Relaxed structures from a DFT study of these cases:
- C on Si's site with added F near the interface of SiO2 on the polar faces of 4H-SiC
- C on Si's site near the interface of SiO2 on the polar faces of 4H-SiC

They can include metastable forms and reference structures, such as a clean host or a free molecule. Learned potentials proposed many of the starting structures, and made any amorphous part.

A periodic cell (C92FH8O63Si119, charge +3), relaxed in HSE06:
283
Lattice="11.0972 0 0 -0.4268 11.089 0 -0.8096 0.6209 25.9901" pbc="T T T"
C 4.074 4.616 0.506
C 4.944 1.616 0.648
C 3.185 7.608 0.63
C 7.978 1.026 0.736
C 0.986 5.283 0.741
C 6.168 6.845 0.708
C 8.287 9.011 0.707
C 10.868 0.094 0.77
C 1.904 2.36 0.76
C 10.027 3.03 0.802
C 7.042 3.869 0.781
C 9.199 6.049 0.833
C 0.198 8.267 0.831
C 5.32 9.799 0.788
C 2.332 10.543 0.76
Si 3.645 2.88 1.22
Si 2.775 5.835 1.152
Si 6.603 2.151 1.336
Si 5.748 5.112 1.282
Si 7.859 7.306 1.338
Si 4.892 8.069 1.326
Si 1.917 8.805 1.329
Si 7.048 10.306 1.264
Si 1.475 0.641 1.37
Si 0.624 3.552 1.367
Si 8.746 4.292 1.377
Si 9.992 9.485 1.362
Si 4.047 11.026 1.351
Si 9.65 1.34 1.49
Si -0.21 6.566 1.451
C 2.777 5.821 3.122
C 6.6 2.126 3.232
C 3.636 2.88 3.162
C 5.746 5.092 3.202
C 7.879 7.299 3.239
C 4.895 8.055 3.227
C 1.926 8.796 3.23
C 7.047 10.288 3.2
C 4.048 11.018 3.241
C 1.486 0.648 3.262
C 9.619 1.361 3.334
C 0.645 3.578 3.259
C 8.738 4.328 3.268
C 10.015 9.508 3.261
C -0.206 6.552 3.357
Si 6.181 0.404 3.85
Si 3.202 1.162 3.846
Si 5.324 3.366 3.832
Si 2.366 4.104 3.805
Si 10.454 4.773 3.83
Si 7.446 5.579 3.847
Si 4.473 6.325 3.817
Si 1.565 7.068 3.805
Si 9.556 7.816 3.849
Si 6.602 8.554 3.843
Si 0.227 1.866 3.91
Si 8.3 2.586 3.857
Si 3.629 9.295 3.857
Si 0.637 10.013 3.867
Si 8.734 10.73 3.891
C 6.18 0.387 5.747
C 8.3 2.572 5.747
C 5.33 3.365 5.742
C 2.364 4.112 5.728
C 4.473 6.329 5.732
C 1.536 7.065 5.739
C 3.2 1.16 5.758
C 0.215 1.884 5.796
C 10.456 4.802 5.755
C 7.471 5.574 5.77
Si -0.203 6.557 5.841
C 9.586 7.799 5.783
C 6.616 8.535 5.768
C 3.622 9.287 5.76
C 0.638 10.018 5.773
C 8.741 10.722 5.781
Si 8.732 4.288 6.247
Si 1.504 0.661 6.396
Si 9.598 1.356 6.37
Si 6.579 2.101 6.365
Si 3.634 2.875 6.38
Si 0.68 3.604 6.359
Si 5.742 5.092 6.358
Si 2.795 5.817 6.374
Si 7.882 7.304 6.413
Si 4.897 8.054 6.375
Si 1.927 8.806 6.38
Si 10.039 9.527 6.393
Si 7.026 10.262 6.4
Si 4.049 11.011 6.386
C 9.596 1.327 8.245
C 6.554 2.078 8.248
C 0.655 3.659 8.243
C 8.698 4.072 8.171
C 5.763 5.119 8.242
C 1.493 0.678 8.29
C 3.632 2.888 8.282
C 2.796 5.845 8.278
C 7.861 7.422 8.337
C 4.886 8.072 8.27
C 1.932 8.809 8.275
C 10.034 9.494 8.282
C 7.016 10.298 8.29
C 4.041 11.012 8.284
F 0.202 6.688 8.415
C 8.936 5.326 8.543
Si 6.911 3.772 8.841
Si 7.87 0.915 8.93
Si 1.945 2.399 8.938
Si 10.123 2.982 8.855
Si 4.072 4.601 8.931
Si 6.137 6.855 8.927
Si 3.212 7.58 8.941
Si 8.293 9.123 8.949
Si 5.314 9.792 8.94
Si 2.36 10.547 8.93
Si -0.634 11.253 8.924
Si 4.875 1.629 8.952
Si 1.215 5.252 8.991
Si 0.285 8.474 8.984
C 8.732 6.462 9.098
C 9.096 6.224 10.576
C 10.052 3.111 10.686
C 6.977 3.862 10.668
C 7.879 0.946 10.828
C 1.91 2.432 10.829
C 4.036 4.626 10.825
C 1.043 5.364 10.815
C 6.144 6.854 10.803
C 3.19 7.588 10.832
C 0.205 8.337 10.794
C 8.294 9.086 10.822
C 5.311 9.803 10.836
C 2.335 10.546 10.807
C -0.663 11.295 10.799
C 4.88 1.666 10.87
Si 8.72 4.384 11.058
Si 1.479 0.695 11.426
Si 5.767 5.112 11.406
Si -0.275 6.609 11.366
Si 7.828 7.363 11.44
Si 10.005 9.583 11.43
Si 9.583 1.442 11.471
Si 6.604 2.179 11.467
Si 3.606 2.917 11.524
Si 0.6 3.629 11.477
Si 2.778 5.869 11.484
Si 4.893 8.09 11.498
Si 1.919 8.831 11.453
Si 7.011 10.315 11.472
Si 4.028 11.02 11.507
C 8.749 4.399 12.776
C -0.3 6.566 13.25
C 1.478 0.705 13.267
C 5.819 5.104 13.267
C 7.893 7.301 13.297
C 1.877 8.823 13.305
C 10.019 9.589 13.274
C 7.018 10.311 13.344
C 9.585 1.484 13.424
C 6.625 2.209 13.378
C 0.561 3.654 13.4
C 2.782 5.883 13.363
C 4.917 8.082 13.42
C 4.02 11.005 13.414
C 3.583 2.946 13.467
Si 8.361 2.92 13.85
Si 10.195 4.826 13.827
Si 7.636 5.465 13.789
Si 4.56 6.323 13.942
Si 1.412 7.096 13.892
Si 9.592 7.848 13.853
Si 0.62 10.078 13.904
Si 6.169 0.462 13.991
Si 3.162 1.171 13.982
Si 0.229 1.898 14.007
Si 5.352 3.441 13.978
Si 6.657 8.562 13.992
Si 8.726 10.805 13.952
Si 2.245 4.22 14.059
Si 3.554 9.242 14.065
C 8.724 4.436 15.1
H 1.205 7.142 15.334
O 9.546 7.964 15.473
O 0.665 10.247 15.534
O 6.057 0.483 15.591
O 2.948 1.05 15.6
O 0.436 1.69 15.65
O 5.527 3.659 15.592
O 4.81 6.18 15.552
O 7.004 8.585 15.603
O 8.746 10.531 15.567
O 1.966 4.509 15.654
O 3.311 8.954 15.659
Si 1.526 0.571 16.246
H 8.706 4.461 16.186
Si 8.501 9.023 16.152
Si 5.184 4.934 16.541
H 10.418 1.847 17.136
Si 2.382 5.154 17.105
O 2.427 6.768 17.059
Si 3.065 8.261 17.134
Si 6.223 0.767 17.17
O 7.457 1.789 17.326
O 3.861 4.583 17.383
O 6.263 5.298 17.667
O 8.771 8.958 17.707
O 4.888 1.473 17.76
O 4.527 8.199 17.794
O 6.07 10.409 17.846
O 1.218 11.512 17.834
O 10.016 1.559 17.962
O 2.065 9.116 18.064
O 1.494 4.603 18.329
Si 8.606 2.176 18.399
O 8.715 3.799 18.5
Si 5.576 9.081 18.64
O 8.949 6.494 18.711
Si 8.39 7.996 18.952
O 6.779 8.083 19.032
Si 1.469 10.333 18.956
Si 4.547 2.233 19.158
O 2.985 2.621 19.265
Si 5.878 5.054 19.271
O 5.475 3.503 19.415
Si 8.698 5.087 19.488
Si 1.88 3.718 19.653
H 4.827 5.954 19.737
O 0.06 10.028 19.663
O 8.168 1.478 19.789
O 4.862 9.579 19.982
O 7.226 5.24 20.141
O 0.529 3.013 20.194
O 2.506 10.667 20.169
O 4.948 1.182 20.307
O 9.039 8.605 20.282
O 9.791 4.862 20.647
Si 4.055 10.778 20.673
Si 10.086 9.701 20.825
O 2.437 4.666 20.873
Si 8.679 1.177 21.284
Si -0.513 3.607 21.293
O 9.252 10.992 21.325
O 9.54 2.475 21.749
O 1.067 6.71 21.768
O -0.239 9.026 22.084
O 7.363 0.937 22.221
Si 1.657 5.252 22.168
O 4.523 10.676 22.224
O 0.415 4.231 22.493
Si 0.203 7.645 22.758
Si 5.637 11.514 23.058
O 9.988 6.795 23.236
O 2.541 5.5 23.511
O 5.247 1.548 23.862
O 8.834 4.466 24.149
O 1.147 7.922 24.06
O 4.129 3.686 24.237
O 9.781 2.025 24.34
O 5.098 5.971 24.331
O 3.951 8.165 24.283
O 6.703 8.218 24.308
O 6.174 10.629 24.297
O 0.015 11.224 24.348
O 2.631 1.577 24.38
O 2.416 10.109 24.353
O 8.728 10.358 24.361
Si 9.613 5.874 24.489
Si 3.692 5.163 24.589
Si 4.09 2.188 24.742
Si 5.335 7.497 24.817
Si 2.455 8.55 24.756
Si 7.327 9.657 24.828
Si 1.516 11.308 24.896
Si 9.647 11.614 24.884
Si 8.81 3.108 25.054
O -0.083 5.647 25.327
O 7.468 2.122 25.358
O 8.607 6.777 25.404
H 1.016 2.985 25.655
H 6.26 4.48 25.676
H -0.634 8.814 25.727
H 4.485 10.43 25.685

A periodic cell (C92FH8O63Si119, charge +3), relaxed in HSE06:
283
Lattice="11.0972 0 0 -0.4268 11.089 0 -0.8096 0.6209 25.9901" pbc="T T T"
C 4.075 4.616 0.505
C 4.944 1.616 0.647
C 3.186 7.608 0.629
C 7.979 1.027 0.735
C 0.987 5.284 0.74
C 6.168 6.845 0.707
C 8.288 9.011 0.706
C 10.868 0.094 0.769
C 1.905 2.36 0.759
C 10.028 3.031 0.801
C 7.043 3.869 0.78
C 9.199 6.05 0.832
C 0.198 8.268 0.83
C 5.321 9.799 0.788
C 2.333 10.543 0.759
Si 3.646 2.88 1.219
Si 2.776 5.836 1.151
Si 6.604 2.152 1.335
Si 5.749 5.112 1.281
Si 7.86 7.307 1.337
Si 4.892 8.069 1.325
Si 1.918 8.806 1.328
Si 7.049 10.306 1.263
Si 1.476 0.641 1.369
Si 0.625 3.553 1.365
Si 8.746 4.293 1.375
Si -0.209 6.567 1.45
Si 9.993 9.485 1.361
Si 4.048 11.027 1.35
Si 9.651 1.34 1.489
C 2.778 5.821 3.121
C 6.601 2.126 3.231
C 3.637 2.88 3.161
C 5.747 5.093 3.201
C 7.879 7.3 3.238
C 4.895 8.056 3.225
C 1.927 8.797 3.229
C 7.048 10.289 3.2
C 4.048 11.019 3.24
C 1.486 0.649 3.261
C 9.62 1.362 3.333
C 0.645 3.578 3.258
C 8.738 4.328 3.267
C 10.015 9.508 3.26
C -0.205 6.553 3.356
Si 6.181 0.405 3.849
Si 3.203 1.162 3.845
Si 5.325 3.367 3.831
Si 2.367 4.105 3.804
Si 10.454 4.774 3.829
Si 7.446 5.579 3.846
Si 4.473 6.326 3.816
Si 1.566 7.069 3.804
Si 9.557 7.817 3.848
Si 6.602 8.555 3.842
Si 0.228 1.867 3.909
Si 8.301 2.587 3.856
Si 3.63 9.296 3.856
Si 0.637 10.013 3.866
Si 8.735 10.731 3.891
C 6.18 0.387 5.747
C 8.3 2.572 5.746
C 5.331 3.365 5.741
C 2.365 4.113 5.727
C 4.474 6.329 5.731
C 1.537 7.065 5.739
C 3.201 1.16 5.757
C 0.216 1.884 5.795
C 10.457 4.802 5.754
C 7.471 5.575 5.769
Si -0.202 6.558 5.842
C 9.587 7.8 5.782
C 6.617 8.535 5.767
C 3.623 9.287 5.759
C 0.638 10.018 5.772
C 8.741 10.722 5.78
Si 8.733 4.289 6.245
Si 1.505 0.662 6.395
Si 9.599 1.357 6.369
Si 6.58 2.102 6.364
Si 3.635 2.876 6.379
Si 0.681 3.605 6.359
Si 5.742 5.092 6.357
Si 2.795 5.817 6.373
Si 7.883 7.305 6.412
Si 4.897 8.054 6.375
Si 1.927 8.807 6.379
Si 10.039 9.527 6.392
Si 7.027 10.263 6.399
Si 4.05 11.011 6.385
C 9.597 1.328 8.245
C 6.555 2.079 8.247
C 0.656 3.659 8.242
C 8.699 4.072 8.17
C 5.764 5.119 8.242
C 1.493 0.678 8.289
C 3.633 2.888 8.281
C 2.797 5.845 8.277
C 7.863 7.422 8.336
C 4.887 8.073 8.269
C 1.933 8.81 8.274
C 10.035 9.495 8.281
C 7.017 10.298 8.289
C 4.042 11.012 8.283
F 0.203 6.689 8.415
C 8.938 5.327 8.542
Si 6.912 3.773 8.841
Si 7.871 0.915 8.929
Si 1.946 2.399 8.937
Si 10.124 2.982 8.854
Si 4.073 4.601 8.931
Si 6.138 6.856 8.926
Si 3.212 7.58 8.94
Si 8.294 9.123 8.948
Si 5.315 9.793 8.939
Si 2.36 10.548 8.929
Si -0.633 11.254 8.923
Si 4.876 1.63 8.951
Si 1.216 5.253 8.99
Si 0.286 8.475 8.983
C 8.733 6.462 9.097
C 9.097 6.224 10.575
C 10.053 3.111 10.685
C 6.978 3.863 10.667
C 7.88 0.946 10.827
C 1.911 2.432 10.828
C 4.037 4.626 10.824
C 1.044 5.365 10.814
C 6.145 6.855 10.802
C 3.191 7.589 10.831
C 0.206 8.337 10.793
C 8.295 9.086 10.821
C 5.311 9.804 10.835
C 2.336 10.546 10.806
C -0.662 11.296 10.799
C 4.881 1.667 10.869
Si 8.721 4.385 11.057
Si 1.48 0.696 11.425
Si 5.768 5.112 11.405
Si -0.274 6.609 11.365
Si 7.829 7.363 11.439
Si 10.006 9.584 11.429
Si 9.584 1.443 11.47
Si 6.605 2.18 11.466
Si 3.607 2.917 11.524
Si 0.601 3.629 11.476
Si 2.779 5.87 11.483
Si 4.895 8.09 11.498
Si 1.92 8.832 11.452
Si 7.013 10.315 11.471
Si 4.028 11.02 11.506
C 8.75 4.399 12.776
C -0.299 6.567 13.249
C 1.479 0.705 13.266
C 5.82 5.104 13.266
C 7.894 7.301 13.297
C 1.878 8.824 13.304
C 10.02 9.589 13.273
C 7.019 10.312 13.343
C 9.586 1.484 13.424
C 6.626 2.21 13.377
C 0.562 3.654 13.399
C 2.783 5.883 13.363
C 4.918 8.083 13.419
C 4.021 11.005 13.413
C 3.584 2.946 13.466
Si 8.361 2.921 13.849
Si 10.196 4.826 13.827
Si 7.637 5.465 13.788
Si 4.561 6.323 13.941
Si 1.413 7.096 13.892
Si 9.593 7.848 13.852
Si 0.621 10.078 13.904
Si 6.17 0.462 13.99
Si 3.163 1.172 13.982
Si 0.229 1.898 14.006
Si 5.353 3.441 13.977
Si 6.658 8.563 13.991
Si 8.727 10.805 13.951
Si 2.245 4.22 14.059
Si 3.556 9.242 14.064
C 8.725 4.437 15.1
H 1.205 7.143 15.333
O 9.547 7.964 15.472
O 0.666 10.248 15.534
O 6.058 0.483 15.59
O 2.949 1.05 15.599
O 0.437 1.69 15.649
O 5.528 3.659 15.591
O 4.811 6.18 15.551
O 7.005 8.585 15.602
O 8.747 10.531 15.566
O 1.967 4.509 15.653
O 3.312 8.954 15.658
Si 1.527 0.572 16.245
H 8.706 4.462 16.186
Si 8.502 9.023 16.151
Si 5.185 4.934 16.54
H 10.416 1.843 17.133
Si 2.383 5.154 17.103
O 2.428 6.768 17.057
Si 3.067 8.261 17.133
Si 6.224 0.767 17.169
O 7.459 1.788 17.325
O 3.862 4.583 17.382
O 6.264 5.297 17.666
O 8.772 8.957 17.706
O 4.89 1.474 17.759
O 4.529 8.198 17.792
O 6.071 10.409 17.845
O 1.22 11.512 17.833
O 10.017 1.557 17.96
O 2.067 9.116 18.064
O 1.496 4.603 18.328
Si 8.607 2.176 18.398
O 8.717 3.798 18.5
Si 5.577 9.081 18.639
O 8.951 6.493 18.71
Si 8.391 7.995 18.951
O 6.78 8.083 19.031
Si 1.47 10.332 18.955
Si 4.548 2.233 19.157
O 2.986 2.621 19.264
Si 5.879 5.055 19.27
O 5.474 3.504 19.415
Si 8.7 5.086 19.487
Si 1.881 3.718 19.652
H 4.828 5.955 19.735
O 0.061 10.028 19.661
O 8.169 1.477 19.788
O 4.862 9.578 19.98
O 7.228 5.24 20.14
O 0.53 3.013 20.192
O 2.507 10.667 20.169
O 4.949 1.182 20.305
O 9.04 8.605 20.281
O 9.792 4.862 20.646
Si 4.056 10.777 20.672
Si 10.088 9.701 20.824
O 2.438 4.666 20.872
Si 8.68 1.177 21.283
Si -0.512 3.607 21.292
O 9.254 10.992 21.323
O 9.541 2.475 21.748
O 1.069 6.71 21.768
O -0.238 9.025 22.083
O 7.364 0.937 22.22
Si 1.658 5.252 22.167
O 4.525 10.675 22.223
O 0.416 4.231 22.492
Si 0.204 7.645 22.757
Si 5.638 11.514 23.056
O 9.988 6.795 23.235
O 2.542 5.499 23.51
O 5.247 1.548 23.86
O 8.835 4.466 24.148
O 1.147 7.922 24.059
O 4.131 3.687 24.237
O 9.782 2.025 24.339
O 5.099 5.972 24.33
O 3.952 8.165 24.282
O 6.704 8.218 24.307
O 6.175 10.629 24.296
O 0.015 11.224 24.347
O 2.632 1.578 24.379
O 2.417 10.11 24.352
O 8.729 10.358 24.36
Si 9.614 5.874 24.488
Si 3.693 5.163 24.588
Si 4.091 2.188 24.741
Si 5.335 7.497 24.816
Si 2.456 8.551 24.754
Si 7.328 9.657 24.827
Si 1.517 11.309 24.895
Si 9.648 11.614 24.883
Si 8.81 3.108 25.053
O -0.082 5.647 25.326
O 7.468 2.122 25.357
O 8.608 6.776 25.403
H 1.017 2.985 25.654
H 6.261 4.481 25.675
H -0.634 8.816 25.726
H 4.485 10.43 25.684

A periodic cell (C92FH8O63Si119, charge +2, net moment 1 μB), relaxed in HSE06:
283
Lattice="11.0972 0 0 -0.4268 11.089 0 -0.8096 0.6209 25.9901" pbc="T T T"
C 4.07 4.606 0.51
C 4.94 1.604 0.648
C 3.183 7.597 0.637
C 7.976 1.015 0.735
C 0.983 5.272 0.736
C 6.165 6.834 0.712
C 8.284 9 0.709
C 10.866 0.08 0.77
C 1.902 2.348 0.76
C 10.026 3.019 0.797
C 7.039 3.858 0.778
C 9.195 6.038 0.823
C 0.195 8.257 0.826
C 5.318 9.788 0.792
C 2.33 10.53 0.765
Si 3.641 2.869 1.227
Si 2.768 5.825 1.163
Si 6.601 2.141 1.338
Si 5.745 5.101 1.289
Si 7.859 7.294 1.347
Si 4.891 8.059 1.336
Si 1.912 8.791 1.341
Si 7.047 10.294 1.274
Si 1.473 0.629 1.377
Si 0.622 3.542 1.37
Si 8.743 4.283 1.379
Si -0.215 6.554 1.445
Si 9.991 9.471 1.371
Si 4.045 11.015 1.358
Si 9.649 1.328 1.49
C 2.769 5.813 3.129
C 6.596 2.114 3.225
C 3.634 2.869 3.163
C 5.741 5.083 3.2
C 7.88 7.287 3.242
C 4.894 8.045 3.232
C 1.921 8.779 3.24
C 7.046 10.276 3.204
C 4.045 11.006 3.244
C 1.484 0.636 3.264
C 9.62 1.347 3.327
C 0.642 3.568 3.255
C 8.736 4.316 3.26
C -0.212 6.538 3.33
C 10.013 9.491 3.267
Si 5.324 3.357 3.834
Si 2.361 4.094 3.81
Si 10.451 4.77 3.837
Si 4.468 6.315 3.823
Si 1.538 7.049 3.822
Si 6.18 0.395 3.855
Si 3.201 1.152 3.851
Si 0.224 1.858 3.911
Si 8.3 2.574 3.855
Si 7.444 5.564 3.856
Si 9.564 7.791 3.864
Si 6.606 8.539 3.858
Si 3.625 9.282 3.865
Si 0.633 10.001 3.875
Si 8.735 10.718 3.897
C 6.178 0.379 5.749
C 8.298 2.552 5.72
C 5.33 3.358 5.742
C 2.362 4.103 5.729
C 10.449 4.777 5.742
C 4.468 6.323 5.735
C 3.2 1.153 5.759
C 0.215 1.873 5.794
C 7.462 5.557 5.76
C 1.509 7.047 5.761
C 9.585 7.786 5.795
C 6.623 8.52 5.778
C 3.619 9.277 5.765
C 0.635 10.01 5.778
C 8.741 10.712 5.782
Si -0.234 6.524 5.963
Si 8.721 4.265 6.299
Si 1.502 0.655 6.398
Si 9.592 1.354 6.37
Si 6.591 2.099 6.362
Si 3.636 2.871 6.381
Si 0.673 3.596 6.361
Si 5.747 5.088 6.359
Si 2.791 5.81 6.378
Si 4.901 8.048 6.38
Si 1.922 8.796 6.386
Si 10.034 9.517 6.399
Si 7.028 10.252 6.404
Si 4.05 11.005 6.388
Si 7.89 7.27 6.451
C 9.605 1.327 8.246
C 6.575 2.101 8.246
C 0.66 3.655 8.245
C 8.745 4.087 8.159
C 5.779 5.128 8.244
C 1.499 0.68 8.291
C 3.64 2.892 8.282
C 9.01 5.465 8.253
C 2.806 5.843 8.282
C 4.89 8.078 8.275
C 1.939 8.818 8.281
C 10.038 9.501 8.287
C 7.018 10.311 8.293
C 4.05 11.022 8.285
F 0.242 6.712 8.42
C 7.869 7.444 8.375
Si 10.096 3.009 8.849
Si 6.979 3.805 8.825
Si 7.879 0.929 8.923
Si 4.894 1.645 8.945
Si 1.948 2.405 8.934
Si 4.092 4.605 8.928
Si 6.152 6.865 8.931
Si 3.216 7.583 8.941
Si 5.321 9.8 8.939
Si 2.368 10.555 8.928
Si -0.631 11.261 8.92
Si 1.224 5.243 8.991
Si 0.287 8.485 8.988
Si 8.294 9.137 8.957
C 8.768 6.453 9.083
C 9.075 6.237 10.553
C 10.06 3.12 10.69
C 6.98 3.874 10.664
C 7.883 0.958 10.826
C 1.917 2.438 10.828
C 4.04 4.633 10.824
C 1.042 5.371 10.815
C 6.144 6.865 10.81
C 3.191 7.595 10.833
C 0.203 8.344 10.798
C 8.296 9.108 10.831
C 5.314 9.812 10.838
C 2.338 10.552 10.809
C -0.657 11.305 10.8
C 4.886 1.675 10.867
Si 8.728 4.408 11.026
Si 1.482 0.704 11.422
Si 5.774 5.12 11.399
Si -0.296 6.611 11.351
Si 7.841 7.374 11.431
Si 1.918 8.837 11.449
Si 10.007 9.595 11.429
Si 9.588 1.457 11.463
Si 6.61 2.196 11.455
Si 3.611 2.925 11.516
Si 0.601 3.634 11.471
Si 2.778 5.875 11.477
Si 4.896 8.097 11.495
Si 7.015 10.33 11.469
Si 4.031 11.03 11.501
C 8.751 4.413 12.757
C -0.301 6.576 13.242
C 1.481 0.714 13.268
C 5.821 5.114 13.265
C 7.893 7.316 13.297
C 1.879 8.832 13.304
C 10.021 9.6 13.277
C 7.019 10.323 13.346
C 9.587 1.494 13.422
C 6.627 2.22 13.372
C 0.565 3.662 13.399
C 2.783 5.891 13.361
C 4.918 8.092 13.422
C 4.022 11.015 13.413
C 3.587 2.955 13.465
Si 8.363 2.935 13.832
Si 10.194 4.835 13.813
Si 7.64 5.477 13.774
Si 9.592 7.856 13.848
Si 4.561 6.331 13.936
Si 1.41 7.102 13.882
Si 0.622 10.086 13.901
Si 8.728 10.817 13.948
Si 6.172 0.475 13.983
Si 3.165 1.181 13.978
Si 0.229 1.908 14.002
Si 5.355 3.45 13.971
Si 6.66 8.572 13.988
Si 2.248 4.227 14.052
Si 3.556 9.251 14.06
C 8.725 4.445 15.086
H 1.203 7.145 15.325
O 9.548 7.973 15.471
O 0.671 10.254 15.535
O 6.058 0.497 15.588
O 2.95 1.063 15.599
O 5.524 3.664 15.591
O 4.806 6.188 15.551
O 7.004 8.598 15.604
O 8.748 10.542 15.567
O 0.433 1.695 15.651
O 1.977 4.513 15.653
O 3.314 8.968 15.66
Si 8.503 9.033 16.144
Si 1.528 0.58 16.239
H 8.708 4.468 16.172
Si 5.186 4.941 16.533
H 10.406 1.828 17.117
Si 2.388 5.162 17.098
O 2.428 6.777 17.06
Si 3.066 8.269 17.127
Si 6.221 0.777 17.163
O 7.456 1.797 17.331
O 3.867 4.596 17.389
O 6.265 5.302 17.663
O 8.773 8.965 17.703
O 1.646 0.429 17.831
O 4.888 1.483 17.759
O 4.526 8.206 17.794
O 6.067 10.42 17.845
O 10.018 1.567 17.959
O 2.067 9.12 18.066
O 1.499 4.613 18.327
Si 8.608 2.18 18.399
O 8.714 3.803 18.509
Si 5.576 9.09 18.635
O 8.949 6.5 18.712
Si 8.391 8.004 18.945
O 6.78 8.092 19.028
Si 1.471 10.339 18.951
Si 4.546 2.241 19.156
O 2.984 2.627 19.265
Si 5.875 5.063 19.264
O 5.471 3.512 19.419
Si 8.696 5.094 19.49
Si 1.88 3.728 19.649
H 4.827 5.965 19.73
O 0.065 10.034 19.667
O 8.174 1.477 19.79
O 4.865 9.586 19.979
O 7.222 5.25 20.139
O 0.526 3.025 20.187
O 2.509 10.675 20.166
O 4.949 1.19 20.304
O 9.04 8.612 20.276
O 9.786 4.869 20.652
Si 4.058 10.785 20.671
Si 10.089 9.702 20.827
O 2.439 4.67 20.872
Si 8.681 1.179 21.287
Si -0.513 3.613 21.292
O 9.256 10.994 21.327
O 9.543 2.478 21.746
O 1.067 6.709 21.768
O -0.242 9.018 22.083
O 7.363 0.939 22.22
Si 1.66 5.253 22.171
O 4.525 10.681 22.221
O 0.418 4.23 22.49
Si 0.199 7.638 22.763
Si 5.638 11.516 23.062
O 9.984 6.784 23.231
O 2.543 5.5 23.512
O 5.245 1.549 23.861
O 8.841 4.447 24.138
O 1.143 7.915 24.062
O 4.11 3.677 24.235
O 9.78 2.007 24.337
O 5.094 5.961 24.332
O 3.945 8.15 24.286
O 6.692 8.214 24.306
O 6.175 10.624 24.293
O 0.013 11.209 24.349
O 2.63 1.559 24.378
O 2.414 10.096 24.356
O 8.725 10.346 24.359
Si 9.609 5.861 24.487
Si 3.687 5.155 24.599
Si 4.084 2.179 24.747
Si 5.33 7.486 24.826
Si 2.452 8.539 24.767
Si 7.323 9.648 24.834
Si 1.514 11.294 24.905
Si 9.646 11.599 24.89
Si 8.812 3.094 25.055
O -0.085 5.642 25.319
O 7.468 2.108 25.354
O 8.588 6.755 25.389
H 1.015 2.971 25.655
H 6.255 4.472 25.673
H -0.633 8.818 25.722
H 4.483 10.418 25.689
